Computed values

| Formula | Symmetry | Case | Method | Remark | Result |
|---|---|---|---|---|---|
| F interstitial in the (101) twin boundary of TiSi2 with the C54 structure | - | Γ = 1/0.80 atoms/nm², orthorhombic axes labelled so that a < b < c | RPBE | not checked against measurements | ΔW_sep per solute atom (Rice-Wang), as-cleaved solute site, negative for embrittlement -4.10 eV |
| *AlCl2 → *AlCl + *Cl on the Al/Ni-terminated NiAl(110) facet | - | - | rev-vdW-DF2 | this method missed its lab check; the saddle has no imaginary mode on a rigid slab | activation barrier relative to the adsorbed reactant 0.45 eV |
| amorphous Ga-Zn-O with Ga:Zn = 1:2 | - | Ga atom (bonded to 4 O; 3.64 Å from the defect) at interstitial H (charge +1; as a hydroxyl; nearest metals Zn at 2.5 Å, Zn at 2.5 Å, Zn at 2.5 Å, Zn at 2.9 Å and Ga at 2.9 Å) | HSE06 on r2SCAN geometries | such values missed their lab check; a learned potential made the glass | NQCC C_Q for Ga-71 17.3 MHz |
| amorphous In-Zn-O with In:Zn = 1:3 | - | Zn atom (bonded to 4 O; 2.41 Å from the defect) at interstitial H (charge +1; as a hydroxyl; nearest metals Zn at 2.1 Å, Zn at 2.4 Å, In at 2.6 Å, In at 2.7 Å and Zn at 2.7 Å) | DFT-r2SCAN | such values missed their lab check; a learned potential made the glass; includes a lasting rearrangement of the glass | ⁶⁷Zn quadrupole coupling C_Q (eQV_zz/h) 14.1 MHz; EFG asymmetry parameter η 0.75 |
| intermediate in the gas-phase ligand-exchange reaction ScBr3 + Al(CH3)3 → Sc(CH3)Br2 + Al(CH3)2Br | - | singlet state, after bond formation but before bond cleavage | ωB97X-D3(BJ) | - | distance between the Al and Br atoms that become bonded in the reaction 2.51 Å; Mayer bond order of the Al–Br bond formed in the reaction 0.47 |
| wurtzite AlN | P63mc | Ge on Al's site next to O on N's site, in its lowest form at each charge | DFT-r2SCAN | the pair may not be bound; not checked against measurements | lowest principal value of the elastic dipole tensor for q = +2, E_F = E_VBM (positive = expansive) -5.3 eV; intermediate principal double-force moment of the defect (elastic dipole, positive = expansive), charge +2, Fermi level at the top of the valence band -5.3 eV; largest eigenvalue of the defect force-dipole tensor at charge +2, with the Fermi level at the valence band edge (positive when the defect expands the lattice) 13.5 eV |
| α-AlF3(01-12) with one added AlF3 unit | - | reaction Al* + F* + HNMe2(g) → Al(NMe2)* + HF(g) at the added Al atom (originally bonded to 5 F), 1.92 nm² cell | ωB97M-V//r2SCAN+rVV10 | not checked against measurements | energy change on ligand uptake 0.28 eV |
| dissociative electron capture by gaseous CHFClBr to give CFClBr⁻ and atomic hydrogen | - | - | r2SCAN-D4//ωB97X-D3(BJ) | not checked against measurements | thermochemical threshold at 0 K 1.74 eV |
| gas-phase reaction [Sc(SiH3)3]2 → 2 Sc(SiH3)3 | - | - | a collision-limit estimate on r2SCAN-D4//PBE0-D3(BJ) | not checked against measurements | log10 of the upper-bound first-order rate constant (s⁻¹) in the high-pressure limit at 200 °C -16.6; log10 of the upper-bound first-order rate constant (s⁻¹) in the high-pressure limit at 300 °C -9.7; log10 of the upper-bound first-order rate constant (s⁻¹) in the high-pressure limit at 400 °C -4.8 |
| Ir(111), with a quarter layer of O in fcc hollows (2×2) | - | surface Ir atom (bonded to O and 9 Ir, and to B of the adsorbate; 1.1 Å below the adsorbate-free surface's top heavy atom) beside intact adsorbed BH3, coverage 0.98 per nm² | r2SCAN+rVV10 | at best metastable, as a reacted form is lower | Ir-O bond distance 2.06 Å; minimum Ir–Ir bond length 2.67 Å; longest Ir–Ir bond length 2.79 Å; Ir–B bond length to the adsorbate 2.06 Å |
| Na + K system (two neutral atoms in free space) | - | head-on impact, CM-frame energies, lowest electronic state obtained | scalar-relativistic Hartree-Fock | not checked against measurements | r_min(E = 1 eV) 2.477 Å; r_min(E = 3 eV) 1.955 Å; r_min(E = 10 eV) 1.538 Å; r_min(E = 30 eV) 1.223 Å; r_min(E = 100 eV) 0.862 Å; r_min(E = 300 eV) 0.610 Å |
| process BClBr(g) + e⁻ → BCl(g) + Br⁺(g) + 2e⁻ | - | - | PBE0-D3(BJ)//ωB97X-D3(BJ) | not checked against measurements | thermochemical threshold at 0 K 14.76 eV |
| a-HfO2 surface at a coverage of 6.7 OH/nm² | - | band of the bend of OH bonded to two Hf (the highest in wavenumber of 5 such; one mode per cell), 1.2 nm² surface cell | rev-vdW-DF2 | not checked against measurements; one small patch, and a learned potential made the glass | I_IR per cell (E ⊥ surface) 3.2 km/mol |
| zinc-blende GaAs | F-43m | Ti on Ga's site, charge +1, no free-carrier scattering, 1e20 defects/cm³ | PBEsol (partly with r2SCAN force constants) + T-matrix and Boltzmann transport | the same calculation in r2SCAN missed its lab check on dopants that give free carriers; the defect's scattering is probably a little low; from a small supercell, whose images affect the defect strongly | 300 K lattice thermal conductivity with phonon MFPs boundary-limited to 20 nm 4.85 W m⁻¹ K⁻¹; 300 K lattice thermal conductivity with phonon MFPs boundary-limited to 100 nm 9.17 W m⁻¹ K⁻¹; 300 K lattice thermal conductivity with phonon MFPs boundary-limited to 1000 nm 15.3 W m⁻¹ K⁻¹ |
| gaseous V(NMe2)2 | - | name: bis(dimethylamido)vanadium | ωB97M-V without VV10//ωB97X-D3(BJ) | not checked against measurements | electronic contribution to the mean static polarizability 17.1 Å³ |
| W(110) (clean surface) | - | reaction [C11H19O2]* + Hf(NMe2)4 → NMe2* + [C11H19O2]Hf(NMe2)3* (Hf(NMe2)4 = tetrakis(dimethylamido)hafnium) at a full inhibitor layer of 2,2,6,6-tetramethyl-3,5-heptanedione (enol) (bound by Hthd → C11H19O2* + ½ H2; 1.3 per nm²), in-plane cell area 1.48 nm², pressure of the gas 10 Pa | transition-state theory on r2SCAN+rVV10 | not checked against measurements; from a constrained structure, not a true saddle; the final products' energy is unknown; with estimated vibrations | base-10 logarithm of the per-site net rate in s⁻¹ at 150 °C, assuming no competing reactions -55.3; base-10 logarithm of the per-site net rate in s⁻¹ at 250 °C, assuming no competing reactions -46.1; base-10 logarithm of the per-site net rate in s⁻¹ at 350 °C, assuming no competing reactions -39.7 |
| Ruddlesden-Popper Sr3Ti2O7 | - | (001) film at +0.5% biaxial strain, space group I4/mmm, the ideal Ruddlesden-Popper cell's axes a ≤ b | DFT (LDA) | the same calculation in r2SCAN+rVV10 missed its lab check; r2SCAN+rVV10 missed a lab check of how strain shifts anatase's soft mode | soft-mode frequency along the a axis 88 cm^-1; frequency of the soft mode polarized along b 88 cm^-1; soft-mode wavenumber along c 201 cm^-1; soft-mode fraction of the ionic dielectric constant along a 0.31; relative weight of the soft mode in the phonon part of the permittivity (E ∥ b) 0.31; fractional soft-mode contribution to ε_ion along c 0.31 |
| activated complex in the gas-phase conversion of MoF6 and Si(OH)(NH2)3 into Mo(OSi(NH2)3)F5 and HF | - | singlet path; second reactant: a molecular model of a silanol on nitride; surface modeled: silicon nitride | ωB97X-D3(BJ) | - | r_H–F (forming bond) 1.11 Å; Mayer bond index for the forming H-F bond 0.55 |
| intermediate in the aqueous oxidation of the Si-H bond of Si(SiH3)F2-H (a cluster model of silicon) by peracetic acid | - | 3 further explicit waters, etchant at 1 mol/L, multistep oxidation; at this point: adduct | B3LYP-D4/C-PCM | - | interatomic distance r(Si-H) for the bond to the departing group 1.484 Å; silicon–oxygen distance in the new bond 1.886 Å; entering group–reaction centre–leaving group bond angle 81 ° |
| CaAl4 | I4/mmm, No. 139 | Al(Ca) defect | r2SCAN + dilute-defect thermodynamics with r2SCAN vibrations | not checked against measurements | lg c_d at thermal equilibrium, 400 °C, stoichiometric material, c_d per lattice site -7.1; lg c_d at thermal equilibrium, 400 °C, +0.2 at.% Al off stoichiometry, c_d per lattice site -2.8; lg c_d at thermal equilibrium, 400 °C, +0.2 at.% Ca off stoichiometry, c_d per lattice site -23.3 |
| first-order saddle point along the gas-phase silylation pathway from MoI4 + SiH4 to Mo(SiH3)I3 + HI | - | reaction path with spin multiplicity 3 | ωB97X-D3(BJ) | - | interatomic distance R(Mo-I) of the cleaving bond 2.96 Å; MBO of the breaking Mo–I bond 0.50; interatomic distance R(H-Si) of the cleaving bond 2.31 Å; MBO of the breaking H–Si bond 0.06; r_Mo–Si (forming bond) 2.54 Å; Mayer bond index for the forming Mo-Si bond 0.93 |
| amorphous In-Zn-O with In:Zn = 5:1 | - | O atom (bonded to 3 In and 1 Zn; 3.46 Å from the defect) at an O vacancy holding two H (charge +2; as one H on metal and a hydroxyl; the missing O was bonded to 4 In and 1 Zn; nearest metals Zn at 2.0 Å, In at 2.3 Å, In at 2.6 Å, In at 2.7 Å and In at 2.8 Å) | LAK on r2SCAN geometries | such values missed their lab check; a learned potential made the glass | ¹⁷O quadrupole coupling constant (C_Q) -3.07 MHz |
| unsupported defect-free monolayer hexagonal BN carrying a single bromine atom | - | - | transition-state theory on r2SCAN+rVV10 | not checked against measurements; bonds of the sheet break open; the atom probably desorbs more easily than it passes; rough, by a factor of ten or more; no tunnelling | base-10 logarithm of the through-sheet barrier-crossing rate in s⁻¹ (from the landing position, 25 °C) -168.0; log10 of the prefactor for crossing the barrier through the sheet in s⁻¹ (from where it lands, 25 °C) 11.0; base-10 logarithm of the through-sheet barrier-crossing rate in s⁻¹ (from the landing position, 400 °C) -68.2; log10 of the prefactor for crossing the barrier through the sheet in s⁻¹ (from where it lands, 400 °C) 11.1 |
| bixbyite diindium trioxide | - | S(O) defect, μ_tot(q = +4) = 0 μB, μ_tot(q = +3) = 1 μB, q = +4 in a metastable atomic configuration | DD-r2SCAN | the same atoms are lower as another defect; one charge is never the lowest (negative U); one vibration describes it poorly; such values missed their lab check | effective vibrational energy ħΩ of the charge +4 state along the +4/+3 configuration coordinate 46 meV; effective vibrational energy ħΩ of the charge +3 state along the +4/+3 configuration coordinate 26 meV |